Simulation summary

| Formula | Space group | System | Theory | Computed widest gap near the Fermi level [eV] | Computed gap between filled and empty levels [eV] |
|---|---|---|---|---|---|
| Ba2ThAg2Se5 | C2/m | - | PBE0 | 2.480 | 2.480 |
| MgInF5 | C2/c | Tl substituting for In, 1 in 4 | DD-r2SCANH | 9.824 | 9.824 |